Crystal; Space group; Method; Remark; Excess enthalpy over a mechanical mixture of P-4m2 InGaAs2 and P-4m2 InGaN2 [meV atom⁻¹]
GaInAsN; #24; revPBE; doubtful: it includes the strain energy of another functional's geometry; 131.7